Computed values

| crystal | space group | system | functional | remark | result |
|---|---|---|---|---|---|
| a vacancy of W in free-standing monolayer WSe2 (2H) under 2% biaxial tension | - | - | hybrid DFT (HSE06) | such values missed their lab check | transition level above valence band (0/-1) 1.06 eV; transition level below conduction band (0/-1) 0.73 eV; transition level relative to the vacuum level (0/-1) -4.50 eV; transition level above valence band (-1/-2) 1.91 eV; transition level below conduction band (-1/-2) -0.12 eV; transition level relative to the vacuum level (-1/-2) -3.65 eV |
| m-HfO<sub>2</sub> | - | As replacing Hf, net spin 1 μB at charge -4 and 0 μB at charge -5 | DFT (r2SCAN) | it has rearranged away from the named sites; one charge is never the lowest (negative U); this method missed its lab check | transition level above valence band (-4/-5) 3.83 eV; transition level below conduction band (-4/-5) 0.76 eV |
| sinoite (Si<sub>2</sub>ON<sub>2</sub>) | - | F interstitial defect | hybrid DFT (HSE06) | a lower state may be missing; the host's gap may be too narrow; this method missed its lab check | transition level above valence band (+1/-1) 1.07 eV; transition level below conduction band (+1/-1) 5.53 eV |
| 2H-MoS2 | P63/mmc | interstitial B | DD-RSH-CAM | a lower state may be missing; this method missed its lab check | transition level above valence band (+1/-1) 0.55 eV; transition level below conduction band (+1/-1) 0.92 eV |